First-principles data

| formula | symmetry | theory | remark | ΔEf [eV atom⁻¹] |
|---|---|---|---|---|
| Zr₇NbC₄ | R3m, No. 160 | PBE | - | -0.69 |
| CoCu₃Al₈ | C2, No. 5 | PBE | doubtful: it includes the strain energy of another functional's geometry | -0.22 |